Calculated properties

- alpha-aluminum oxide, Mo_Al defect, charge 0, spin 3/2, about C3 symmetry, nucleus: Al with 6 O at 1.85 to 2.00 Å, 3.53 Å from the atom with the most spin, mean of 3 alike: HSE06 quadrupole coupling eQVzz/h of ²⁷Al -4.26 MHz, field-gradient asymmetry η 0.51, net spin on the atom (in its Voronoi cell) 0.004 electrons, net s spin on the atom (in its PAW sphere) 0.002 electrons, net p spin on the atom (in its PAW sphere) 0.002 electrons, net d spin on the atom (in its PAW sphere) 0.001 electrons